Compound & Symmetry & Functional & Result & measured \\
\hline
SnS2 & Pa-3 & PBE & crystallographic density Dx 4.652 g/cm^3; average nearest-neighbor distance ⟨dNN⟩ 2.615 angstrom; cell length a 6.391 angstrom; average distance from the S site to its 3 nearest neighbors 2.615 angstrom & SnS2 (berndtite, P-3m1): density = 4.5 g/cm³ (synthetic) \\
CoRuGeSi & P21 & PBE & crystallographic density Dx 8.307 g/cm^3; average nearest-neighbor distance ⟨dNN⟩ 2.364 angstrom; cell length a 4.678 angstrom; b lattice parameter 4.742 angstrom; lattice parameter c 4.700 angstrom; conventional unit-cell parameter β 91.14 degrees & - \\
SiGe & I-4m2 & PBE & crystallographic density Dx 4.850 g/cm^3; average nearest-neighbor distance ⟨dNN⟩ 2.587 angstrom; cell length a 4.985 angstrom; lattice parameter c 2.776 angstrom; average distance from the Ge site to its 6 nearest neighbors 2.650 angstrom & - \\
MgZrF6 & Fm-3m & PBE & crystallographic density Dx 2.916 g/cm^3; average nearest-neighbor distance ⟨dNN⟩ 2.005 angstrom; cell length a 8.056 angstrom; average distance from the Mg site to its 6 nearest neighbors 2.002 angstrom & - \\